Simulation summary

TlHClBr(010) [Cm], 15.0 Å thick | r2SCAN | computed minimum direct band gap 3.947 eV
BaSnS3(010) [Pnma], 7.9 Å thick | HSE06 | computed minimum direct band gap 2.435 eV
Rb2Au2SeTe [Amm2], (010) surface, 3.5 Å film | HSEsol (remark: doubtful: the cells may differ in a second way, such as a distortion that only some of them made, so their differences needn't come from the stated change) | computed minimum direct band gap 2.190 eV
Ba2Cu2O3(100) [C2/m], 6.5 Å thick | HSE06 | computed minimum direct band gap 3.250 eV
KHfO3 [C2/c] | HSE06 | computed minimum direct band gap 5.524 eV
At [Cmce], two-dimensional crystal, 1L nanosheet | HSE12s | computed minimum direct band gap 1.644 eV
SrSnS2(110) [P21/m], 8.8 Å thick | PBEsol | computed minimum direct band gap 0.868 eV
NaAgF2(100) [C2/m], 13.6 Å thick | HSEsol | computed minimum direct band gap 3.833 eV
CdInPSe [R3m], (11-20) surface, 6.3 Å film | r2SCAN+D4 | computed minimum direct band gap 1.558 eV
Ag5F4Br(100) [I4/m], 11.7 Å thick | HSEsol | computed minimum direct band gap 2.077 eV
Pb2CdSnSe4(11-20) [R3m], 6.3 Å thick | HSE06 | computed minimum direct band gap 0.754 eV
Ba2PN3(001) [P-1], 12.5 Å thick | HISS+SOC | computed minimum direct band gap 3.282 eV
Cs2SnCl6(10-10) [P-3m1], 6.2 Å thick | HISS | computed minimum direct band gap 5.030 eV; vs experiment: bulk Cs2SnCl6 (vacancy-ordered double perovskite, Fm-3m): band gap 3.9 eV
SrY2F8(001) [C2], 5.1 Å thick | HSE06 | computed minimum direct band gap 8.571 eV
GeSi3(110) [I-42d], film thickness: 15.5 Å, termination: H | HSE06 | computed minimum direct band gap 1.436 eV
NaLiBe2As2(11-20) [P-3m1], 9.5 Å thick | HSE06 | computed minimum direct band gap 1.851 eV